Calculations on Cr_In in GaInZnO4 in R3m (ordered model, neutral, 3 unpaired electrons, 1e20 defects/cm³, averaged over directions) with r2SCAN + T-matrix and Boltzmann transport (remark: this method missed its lab check; leaves out scattering by the defect's spin or reorientation; the real, disordered material conducts heat much less well) yield a lattice thermal conductivity at 200 K of 39.5 W/(m K), a lattice thermal conductivity at 400 K of 16.4 W/(m K) and a lattice thermal conductivity at 600 K of 10.5 W/(m K). Calculations on Ni_In in bixbyite In2O3 (S6-symmetric In site, charge +1, no free-carrier scattering, 1e20 defects/cm³) with HSE06 (partly with r2SCAN force constants) + T-matrix and Boltzmann transport (remark: the same calculation in r2SCAN missed its lab check on dopants that give free carriers; the defect's scattering is probably a little low; the change in the bonds probably reaches beyond the atoms calculated) yield a lattice thermal conductivity at 200 K of 19.6 W/(m K), a lattice thermal conductivity at 400 K of 8.81 W/(m K) and a lattice thermal conductivity at 600 K of 5.99 W/(m K). With HSE06 (partly with r2SCAN force constants) + T-matrix and Boltzmann transport, we obtain for Ru_B in c-BAs (charge +1, no free-carrier scattering, 1e20 defects/cm³) (remark: the same calculation in r2SCAN missed its lab check on dopants that give free carriers; from a small supercell, whose images affect the defect strongly) a lattice thermal conductivity at 200 K of 201 W/(m K), a lattice thermal conductivity at 400 K of 137 W/(m K) and a lattice thermal conductivity at 600 K of 111 W/(m K). With r2SCAN + T-matrix and Boltzmann transport, we obtain for P on Ga's site in alpha-Ga2O3 in R-3c (charge +2, no free-carrier scattering, 1e20 defects/cm³, averaged over directions) (remark: this method missed its lab check on dopants that give free carriers; the defect's scattering is probably a little low) a lattice thermal conductivity at 200 K of 24.4 W/(m K), a lattice thermal conductivity at 400 K of 11.0 W/(m K) and a lattice thermal conductivity at 600 K of 7.25 W/(m K). Calculations on Zr_C in 4H-SiC (4H polytype, quasi-cubic (k) C site, charge +1, 1 unpaired electron, Zr relaxed off the site, no free-carrier scattering, 1e20 defects/cm³, averaged over directions) with PBEsol (partly with r2SCAN force constants) + T-matrix and Boltzmann transport (remark: the same calculation in r2SCAN missed its lab check on dopants that give free carriers; the defect's scattering is probably a little low; leaves out scattering by the defect's spin or reorientation; from a small supercell, whose images affect the defect strongly) yield a lattice thermal conductivity at 200 K of 197 W/(m K), a lattice thermal conductivity at 400 K of 92.4 W/(m K) and a lattice thermal conductivity at 600 K of 65.8 W/(m K). Calculations on Cd_C in cubic diamond (C) (charge +1, 3 unpaired electrons, no free-carrier scattering, 1e20 defects/cm³) with HSE06 (partly with r2SCAN force constants) + T-matrix and Boltzmann transport (remark: the same calculation in r2SCAN missed its lab check on dopants that give free carriers; leaves out scattering by the defect's spin or reorientation; from a small supercell, whose images affect the defect strongly) yield a lattice thermal conductivity at 200 K of 703 W/(m K), a lattice thermal conductivity at 400 K of 503 W/(m K) and a lattice thermal conductivity at 600 K of 447 W/(m K). With PBEsol (partly with r2SCAN force constants) + T-matrix and Boltzmann transport, we obtain for As_O in MgO in Fm-3m (charge -1, no free-carrier scattering, 1e20 defects/cm³) (remark: the same calculation in r2SCAN missed its lab check on dopants that give free carriers; the defect's scattering is probably a little low) a lattice thermal conductivity at 200 K of 49.6 W/(m K), a lattice thermal conductivity at 400 K of 27.6 W/(m K) and a lattice thermal conductivity at 600 K of 19.0 W/(m K). With PBEsol (partly with r2SCAN force constants) + T-matrix and Boltzmann transport, we obtain for S_Ge in Ge-I (neutral, 1e20 defects/cm³) (remark: the same calculation in r2SCAN missed its lab check; rough, as its electronic state depends on the k-points; the host's gap nearly or wholly closes in this functional; the force constants are rough) a lattice thermal conductivity at 200 K of 41.7 W/(m K), a lattice thermal conductivity at 400 K of 23.9 W/(m K) and a lattice thermal conductivity at 600 K of 16.5 W/(m K). With HSE06 (partly with r2SCAN force constants) + T-matrix and Boltzmann transport, we obtain for the N vacancy in cubic BN (charge +3, no free-carrier scattering, 1e20 defects/cm³) (remark: the same calculation in r2SCAN missed its lab check on dopants that give free carriers; the defect's scattering is probably a little low; a lower structure may have been missed; this charge state may not be the stable one) a lattice thermal conductivity at 200 K of 528 W/(m K), a lattice thermal conductivity at 400 K of 232 W/(m K) and a lattice thermal conductivity at 600 K of 191 W/(m K). Calculations on Y_Hf in m-HfO2 (charge -1, no free-carrier scattering, 1e20 defects/cm³, averaged over directions) with HSE06 (partly with r2SCAN force constants) + T-matrix and Boltzmann transport (remark: the same calculation in r2SCAN missed its lab check on dopants that give free carriers; the defect's scattering is probably a little low; the host's anharmonic force constants fit less well than usual) yield a lattice thermal conductivity at 200 K of 19.4 W/(m K), a lattice thermal conductivity at 400 K of 9.10 W/(m K) and a lattice thermal conductivity at 600 K of 6.16 W/(m K). Calculations on Au_Zn in B4 ZnO (charge -1, Au relaxed off the site, no free-carrier scattering, 1e20 defects/cm³, averaged over directions) with r2SCAN + T-matrix and Boltzmann transport (remark: this method missed its lab check on dopants that give free carriers; the defect's scattering is probably a little low) yield a lattice thermal conductivity at 200 K of 31.7 W/(m K), a lattice thermal conductivity at 400 K of 18.4 W/(m K) and a lattice thermal conductivity at 600 K of 12.9 W/(m K). With PBEsol (partly with r2SCAN force constants) + T-matrix and Boltzmann transport, we obtain for Ga_Al in AlSb in F-43m (neutral, 1e20 defects/cm³) (remark: the same calculation in r2SCAN missed its lab check) a lattice thermal conductivity at 200 K of 51.8 W/(m K), a lattice thermal conductivity at 400 K of 24.5 W/(m K) and a lattice thermal conductivity at 600 K of 15.3 W/(m K). Calculations on Zn_Cd in sphalerite-type CdTe (neutral, 1e20 defects/cm³) with PBEsol (partly with r2SCAN force constants) + T-matrix and Boltzmann transport (remark: the same calculation in r2SCAN missed its lab check; a lower structure may have been missed; this charge state may not be the stable one) yield a lattice thermal conductivity at 200 K of 9.04 W/(m K), a lattice thermal conductivity at 400 K of 3.94 W/(m K) and a lattice thermal conductivity at 600 K of 2.31 W/(m K). With PBEsol (partly with r2SCAN force constants) + T-matrix and Boltzmann transport, we obtain for Br on O's site in α-Al2O3 in R-3c (charge +1, no free-carrier scattering, 1e20 defects/cm³, averaged over directions) (remark: the same calculation in r2SCAN missed its lab check on dopants that give free carriers; the defect's scattering is probably a little low) a lattice thermal conductivity at 200 K of 43.0 W/(m K), a lattice thermal conductivity at 400 K of 20.0 W/(m K) and a lattice thermal conductivity at 600 K of 13.7 W/(m K). With r2SCAN + T-matrix and Boltzmann transport, we obtain for Nb on Ge's site in zinc-blende GeSi in F-43m (ordered model, charge +1, Nb relaxed off the site, no free-carrier scattering, 1e20 defects/cm³) (remark: this method missed its lab check on dopants that give free carriers; the real, disordered material conducts heat much less well) a lattice thermal conductivity at 200 K of 61.4 W/(m K), a lattice thermal conductivity at 400 K of 36.8 W/(m K) and a lattice thermal conductivity at 600 K of 28.1 W/(m K). With PBEsol (partly with r2SCAN force constants) + T-matrix and Boltzmann transport, we obtain for Mg_i in diamond cubic Si (charge +2, no free-carrier scattering, 1e20 defects/cm³) (remark: the same calculation in r2SCAN missed its lab check on dopants that give free carriers) a lattice thermal conductivity at 200 K of 156 W/(m K), a lattice thermal conductivity at 400 K of 70.2 W/(m K) and a lattice thermal conductivity at 600 K of 45.8 W/(m K). With PBEsol (partly with r2SCAN force constants) + T-matrix and Boltzmann transport, we obtain for Mg on Si's site in beta-Si3N4 in P63/m (charge -2, no free-carrier scattering, 1e20 defects/cm³, averaged over directions) (remark: the same calculation in r2SCAN missed its lab check on dopants that give free carriers; the defect's scattering is probably a little low; this method makes the pure crystal's conductivity far too high) a lattice thermal conductivity at 200 K of 124 W/(m K), a lattice thermal conductivity at 400 K of 66.3 W/(m K) and a lattice thermal conductivity at 600 K of 46.2 W/(m K). With r2SCAN + T-matrix and Boltzmann transport, we obtain for Al_Ga in GaSb-I (neutral, 1e20 defects/cm³) (remark: this method missed its lab check) a lattice thermal conductivity at 200 K of 50.1 W/(m K), a lattice thermal conductivity at 400 K of 23.5 W/(m K) and a lattice thermal conductivity at 600 K of 14.5 W/(m K). Calculations on cubic AlAs with HSE06 (partly with r2SCAN force constants) + Boltzmann transport (3- and 4-phonon and isotope scattering) (remark: only informally compared with measurements) yield a lattice thermal conductivity at 200 K of 174 W/(m K), a lattice thermal conductivity at 300 K of 100 W/(m K), a lattice thermal conductivity at 400 K of 68.6 W/(m K) and a lattice thermal conductivity at 600 K of 40.4 W/(m K). When AlAs (F-43m) is measured, the thermal conductivity is 91 W/(m K) (zincblende, 298 K). With HSE06 (partly with r2SCAN force constants) + T-matrix and Boltzmann transport, we obtain for O_i in alpha-GaN (charge -2, no free-carrier scattering, 1e20 defects/cm³, averaged over directions) (remark: the same calculation in r2SCAN missed its lab check on dopants that give free carriers; the defect's scattering is probably a little low) a lattice thermal conductivity at 200 K of 145 W/(m K), a lattice thermal conductivity at 400 K of 81.1 W/(m K) and a lattice thermal conductivity at 600 K of 59.3 W/(m K). With PBEsol (partly with r2SCAN force constants) + T-matrix and Boltzmann transport, we obtain for Na_Al in B3 AlP (charge -2, no free-carrier scattering, 1e20 defects/cm³) (remark: the same calculation in r2SCAN missed its lab check on dopants that give free carriers; the defect's scattering is probably a little low) a lattice thermal conductivity at 200 K of 53.8 W/(m K), a lattice thermal conductivity at 400 K of 29.8 W/(m K) and a lattice thermal conductivity at 600 K of 21.1 W/(m K). With HSE06 (partly with r2SCAN force constants) + T-matrix and Boltzmann transport, we obtain for La_In in zinc-blende InP (neutral, 1e20 defects/cm³) (remark: the same calculation in r2SCAN missed its lab check; from a small supercell, whose images affect the defect strongly) a lattice thermal conductivity at 200 K of 32.2 W/(m K), a lattice thermal conductivity at 400 K of 18.5 W/(m K) and a lattice thermal conductivity at 600 K of 12.9 W/(m K). With r2SCAN + T-matrix and Boltzmann transport, we obtain for S_P in cubic BP (charge +1, no free-carrier scattering, 1e20 defects/cm³) (remark: this method missed its lab check on dopants that give free carriers) a lattice thermal conductivity at 200 K of 856 W/(m K), a lattice thermal conductivity at 400 K of 301 W/(m K) and a lattice thermal conductivity at 600 K of 182 W/(m K). Calculations on Li_i in zinc-blende GaAs (charge +1, no free-carrier scattering, 1e20 defects/cm³) with HSE06 (partly with r2SCAN force constants) + T-matrix and Boltzmann transport (remark: the same calculation in r2SCAN missed its lab check on dopants that give free carriers; the defect's scattering is probably a little low) yield a lattice thermal conductivity at 200 K of 59.1 W/(m K), a lattice thermal conductivity at 400 K of 28.7 W/(m K) and a lattice thermal conductivity at 600 K of 18.7 W/(m K).